* SrCaAg (No. 63): MACE-MPA-0 (machine-learned potential) V/N 35.1 Å^3/atom
* VMo2 (No. 164): r2SCAN meta-GGA unit-cell parameter a 4.364 angstrom, cell length c 2.691 angstrom, ρ_calc 9.088 g/cm3, average nearest-neighbor distance 2.671 angstrom, average distance from V to its 8 nearest neighbors 2.681 angstrom
* Sc3PS2 (No. 71): BEEF-vdW calculated energy band gap 0.00 eV
* orthorhombic PdSn: GGA-PBEsol enthalpy of formation -0.58 eV per atom
* WPt2Pd2 (C2/m): GGA-PBEsol calculated energy band gap 0.00 eV
* Fe3CuBi4Te4 (No. 6): HISS (remark: not the ground state) maximum local spin moment 3.382 Bohr magnetons
* FrKAg2Te2 (No. 164): r2SCAN meta-GGA elastic tensor component C33 28.08 GPa, elastic tensor component C44 12.07 GPa, ν (Hill average) 0.258, polycrystalline longitudinal sound velocity 2.824 km/s, polycrystalline transverse sound velocity 1.613 km/s, Debye temperature from elastic wave velocities 162.6 K
* Cd3Zn3S2Te4 (No. 6): r2SCAN meta-GGA average distance from S to its 4 nearest neighbors 2.542 angstrom